- (210)-oriented orthorhombic MoNiP surface (space group Pnma): PET-MAD (on structures that it relaxed, not DFT) MLIP activation barrier E_a for CO dissociation from the gas phase at MLIP-optimized geometries 1.25 eV, energy barrier for CO(ads) dissociation from a machine learning force field (MLFF), with structures optimised by the same model 2.98 eV
- NdNiRuP2 (space group P4/nmm), (001) surface: PET-MAD (on structures that it relaxed, not DFT) MLIP activation barrier E_a for CO dissociation from the gas phase at MLIP-optimized geometries 0.00 eV, energy barrier for CO(ads) dissociation from a machine learning force field (MLFF), with structures optimised by the same model 0.85 eV